Simulation summary

With r2SCAN+rVV10, we obtain for IrSnTe4 [C2/m] a plasma frequency of 3.10 eV, a rms Fermi velocity of 5.00 ×10⁵ m/s, a resistivity times mean free path of 27.5 ×10⁻¹⁶ Ω m², a lowest plasma frequency of 2.51 eV, a highest plasma frequency of 3.41 eV and a resistivity times mean free path along best axis of 23.4 ×10⁻¹⁶ Ω m². With r2SCAN shifted to the HSE06 gap, we obtain for TiAg2Li2S4 [I-42m] a refractive index at 589 nm (across c) of 2.53 and a refractive index at 589 nm (along c) of 2.42. With r2SCAN+U shifted to the HSE06 gap, we obtain for VCaO3 [P-1] a refractive index at 589 nm (at 51° from c) of 2.01, a refractive index at 589 nm (at 18° from b) of 2.14 and a refractive index at 589 nm (at 27° from a) of 2.31. Calculations on VTe2 (vanadium ditelluride) [C2/m] with r2SCAN+rVV10 yield an electrons per atom (filled shells, V 3d) of 3.9, a band centre from the Fermi level (filled shells, V 3d) of -1.74 eV, an electrons per atom (filled shells, Te 5s) of 1.9, a band centre from the Fermi level (filled shells, Te 5s) of -11.15 eV, an electrons per atom (filled shells, Te 5p) of 4.3 and a band centre from the Fermi level (filled shells, Te 5p) of -2.80 eV. Calculations on VNiMg14O16 [Pmmm] with HSE06 yield a sizes of the largest moments within atomic spheres (V) of 2.20 μB and a sizes of the largest moments within atomic spheres (Ni) of 1.69 μB. With r2SCAN+U, we obtain for RhFeCuO4 [P4122] an other spins edge below the valence band top of 0.09 eV and an other spins edge above the conduction band bottom of 1.01 eV. Calculations on Bi6Au2Pd [P21/c] with r2SCAN+rVV10 yield an electrons per atom (filled shells, Pd 4d) of 9.3, a band centre from the Fermi level (filled shells, Pd 4d) of -3.33 eV, an electrons per atom (filled shells, Au 5d) of 9.6, a band centre from the Fermi level (filled shells, Au 5d) of -4.90 eV, an electrons per atom (filled shells, Bi 6s) of 1.9 and a band centre from the Fermi level (filled shells, Bi 6s) of -10.96 eV. Calculations on C8H15NO2 [P-1] with r2SCAN+rVV10 yield a bulk modulus of 17 GPa. With r2SCAN+U shifted to the HSE06 gap, we obtain for ZnNiGe2O6 [C2/c] a refractive index at 589 nm (at 37° from a) of 1.90, a refractive index at 589 nm (along b) of 1.92 and a refractive index at 589 nm (at 49° from c) of 1.94. With r²SCAN, we obtain for AuZnAl4 [P4/mmm] a resistivity times mean free path along worst axis of 22.7 ×10⁻¹⁶ Ω m². With r2SCAN+rVV10, we obtain for C18H24I2 [P-1] an energy above hull of 66 meV/atom, a cohesive energy of 4.60 eV/atom, a density of 2.19 g/cm³ and a formation energy with spin-orbit coupling of -0.109 eV/atom. Calculations on PbCdK2 [Cmcm] with r²SCAN yield a formation energy of -0.3 eV/atom. With r²SCAN, we obtain for Ti4MoN4 [I4/m] a volume of 10 Å³/atom. With r²SCAN, we obtain for U2Co2In [P4/mbm] a plasma frequency of 3.06 eV, a rms Fermi velocity of 2.41 ×10⁵ m/s, a resistivity times mean free path of 15.0 ×10⁻¹⁶ Ω m², a lowest plasma frequency of 2.94 eV, a highest plasma frequency of 3.28 eV and a resistivity times mean free path along best axis of 12.7 ×10⁻¹⁶ Ω m². With r²SCAN, we obtain for Mn2FePt5 [Cmmm] a resistivity times mean free path along worst axis of 19.7 ×10⁻¹⁶ Ω m² and a spin polarisation of current of 23 %. With r²SCAN, we obtain for InAg2Y5 [I4/mcm] a field gradient Vzz (Ag) of -4.92 ×10²¹ V/m², a field gradient's asymmetry (Ag) of 0.12, a field gradient Vzz (In) of -0.43 ×10²¹ V/m², a field gradient's asymmetry (In) of 0.00, a quadrupole coupling size (In) of 8.05 MHz and a highest NQR line (In) of 1.34 MHz.